Task: estimate the scalar-relativistic ωB97M-V result for a single gas-phase pair of neutral C and Xe atoms (lowest-lying state found, measured from the free-atom dissociation limit) (remark: not checked against measurements).
Answer: interaction energy ΔE_int at 1.6 Å 4.991 eV, interaction energy ΔE_int at 1.8 Å 1.962 eV, interaction energy ΔE_int at 2 Å 0.703 eV, interaction energy ΔE_int at 2.2 Å 0.178 eV and interaction energy ΔE_int at 2.4 Å -0.028 eV

Q: What does HSE06-D3(BJ)//r²SCAN+rVV10 give for the reaction O-H* + Hf(NEtMe)4 → O-Hf(NEtMe)3* + HNEtMe (Hf(NEtMe)4 = tetrakis(ethylmethylamido)hafnium) at a full inhibitor layer of butanethiol (bound by BuSH + OH* → C4H9S* + H2O; 3.3 per nm²) on amorphous HfO2 film surface with an areal OH density of 6.7/nm² (cell footprint 1.19 nm²) (remark: not checked against measurements; a surface atom is drawn up, over an unknown barrier; one patch of a glass that a learned potential made; the separated products may be too high)?
A: The reaction energy from the separated reactants to the separated products is -0.45 eV.

Task: estimate the r2SCAN result for cleavage through a sheet of Ag on Cu sites in the (111) plane of Cu [Fm-3m, cubic] (1 Ag per 4 primitive in-plane unit cells (planar density 4.52 × 10¹⁴ cm⁻²), electrically neutral cell, cleaved between layers initially 2.06 Å apart, Ag on the relaxed fracture surface).
Answer: electron work function (of the face with Ag) 4.78 eV

Task: estimate the PBE0-D3(BJ)/SMD//B3LYP-D4 with no outer waters and a literature proton hydration energy result for the reaction [Co(C6H5N3)(H2O)5]²⁺ ⇌ [Co(C6H4N3)(H2O)5]⁺ + H⁺ in aqueous solution (ligand, in any protonation state: benzotriazole) (remark: the same calculation in ωB97M-V/SMD missed its lab check; the method's mean absolute error on like measurements is 4.1 log units).
Answer: acid dissociation exponent at 25 °C 6.5

Task: estimate the a mean-field microkinetic model on r²SCAN+rVV10//rev-vdW-DF2 (worse than guessing on published processes) result for thermal ALD of Ni2Si on Ni-terminated δ-Ni2Si(100) (axes b < a < c) from Ni(CH2CHCH2)Cp, then SiCl4, then H2 (doses: 10 Pa for 2 s then 100 Pa for 10 s then 100 Pa for 10 s, with 5 s purges) (remark: this model missed its lab check; growth from the precursor alone may be false; the precursor already loosens a ligand as it lands; the model has no sink for the precursor's carbon, so any that stays limits growth; self-limited growth; the amount may depend on the film's assumed reach).
Answer: net Ni GPC at 300 °C 2.6 atoms/nm², net Si GPC at 300 °C 1.3 atoms/nm², net Ni GPC at 400 °C 2.8 atoms/nm² and net Si GPC at 400 °C 1.4 atoms/nm²

Q: What does HSE06 (relaxed in HSE06) + transition-state theory with r²SCAN prefactors give for H_i in amorphous InGaZnO4 generated with a cooling rate of 270 K/ps (remark: a learned potential made the glass; the activation energy is too high, to judge by measurements)?
A: The sample-to-sample spread (σ) of the diffusion activation energy Ea, q = +1, over 100–400 °C is 0.21 eV.

Q: What does HSE06 on r²SCAN geometries give for an O atom (bonded to 4 In; 3.71 Å from the defect) at interstitial H (charge +1; as a hydroxyl; nearest metals In at 2.4 Å, In at 2.8 Å, Zn at 2.8 Å, In at 2.8 Å and In at 2.9 Å) in amorphous 3:1:1 indium-gallium-zinc oxide (remark: such values missed their lab check; a learned potential made the glass)?
A: The ¹⁷O NMR quadrupolar coupling parameter C_Q is 3.05 MHz.

Task: estimate the r²SCAN+rVV10//rev-vdW-DF2 result for the reaction Ru(MeCp)* → Ru(cyclo[C(CH2)CHCHCHCH])* + H* on Ru(0001) (remark: this method puts whole depositions too far uphill).
Answer: ΔE of reaction with adsorbates at infinite separation -0.21 eV

Q: What does optB88-vdW//r²SCAN+rVV10 give for the reaction O-H* + HfCl4 → O-HfCl3* + HCl on amorphous SiO2 film surface with an areal OH density of 4.1/nm² (cell footprint 1.45 nm²) (remark: r2SCAN+rVV10 missed its lab check on barriers; one patch of a glass that a learned potential made; the slab has a lower form)?
A: The surface reaction barrier starting from the adsorbed state is 0.59 eV and the ETS − E(separated reactants) is -0.69 eV.

Q: What does RPBE on rescaled rev-vdW-DF2 geometries give for substitutional Ni on one Si site 4.4 Å below the Si-terminated C54-TiSi2(111) surface (a < b < c setting) (remark: the same calculation in rev-vdW-DF2 missed its lab check on pure metals; the clean surface is partly reconstructed)?
A: The ΔE_subst with ferromagnetic Ni(s) as source and Si(s) as sink is 0.59 eV.

Q: What does optB86b-vdW give for a 0°-aligned BN bilayer undergoing interlayer slip from Ab-Bc to Ab-Ca stacking (out-of-plane pressure of 8 GPa, stacking labeled bottom to top, anions in uppercase) (remark: not checked against measurements)?
A: The lattice constant (fixed at the monolayer value) is 2.510 angstrom, the change in the vacuum-to-vacuum electric potential difference, top minus bottom is -673.9 mV, the switchable out-of-plane polarization P_2D (half the absolute change in dipole per area) is 2.983 pC/m, the monolayer 2D elastic constant C11 is 289.3 N/m and the monolayer 2D elastic constant C12 is 63.8 N/m.

Task: estimate the transition-state theory on CCSD(T)//PBE0-D3(BJ) result for the gas-phase reaction Rh(allyl)(C2H4)2 + NH3 → Rh(NH2)(C2H4)2 + propene (remark: not checked against measurements; the saddle lies below the separated products; the barrier from the reactants' complex may be much higher).
Answer: log10 of the pseudo-first-order rate constant in s⁻¹ at 100 Pa of co-reactant and 200 °C -8.6, log10 of the pseudo-first-order rate constant in s⁻¹ at 100 Pa of co-reactant and 300 °C -6.8 and log10 of the pseudo-first-order rate constant in s⁻¹ at 100 Pa of co-reactant and 400 °C -5.4